First-principles data

| Crystal | Case | Functional | Remark | Result |
|---|---|---|---|---|
| amorphous HfO2 with 6.7 F per nm² | reaction Ru(tmm)(CO)3 → Ru(tmm)(CO)2* + CO (Ru(tmm)(CO)3 = tricarbonyl(trimethylenemethane)ruthenium) at a full inhibitor layer of butanethiol (bound by BuSH + F* → C4H9S* + HF; 4.2 per nm²), less one molecule per cell,, 1.19 nm² cell | rev-vdW-DF2//r2SCAN+rVV10 | not checked against measurements; one patch of a glass that a learned potential made; the slab has a lower form | E$_{TS}$ relative to the separated reactants 1.24 eV; energy barrier with respect to the adsorbed state 1.88 eV; shift of the transition-state energy by the inhibitor, inhibited less uninhibited surface, each at its best site 0.34 eV; reaction energy before product desorption, relative to the separated reactants 1.10 eV; E(separated products) − E(separated reactants) 1.11 eV |
| TiN(111), with a full layer of O in the places of the next N, and H on one O in three, carrying the product of O-H* + CoCp(CO)2 → O-Co(CO)2* + CpH | reaction Co(CO)2* + H2 → Co(CO)(H2)* + CO, 0.93 nm² cell | optB88-vdW//r2SCAN+rVV10 | not checked against measurements; includes a rearrangement of the surface; the precursor's own reaction is doubtful | energy barrier with respect to the adsorbed state 1.08 eV |
| methylated amorphous SiO2 (a model of SiOCH), with 2.8 Si-CH3 and 1.4 OH per nm², carrying the product of O-H* + CoCp(CO)2 → O-Co(CO)2* + CpH | reaction Co(CO)2* + H2 → CoH(CO)2* + H* (with that H on an atom that held the fragment), 1.45 nm² periodic slab, gas held at 10 Pa | transition-state theory on r2SCAN+rVV10 | not checked against measurements; one patch of a glass that a learned potential made; the slab may have a lower form; with estimated vibrations | log10 of the prefactor of the reaction from the adsorbed state in s⁻¹ at 250 °C 12.7; log10 of the rate constant from the adsorbed state in s⁻¹ at 250 °C 8.6 |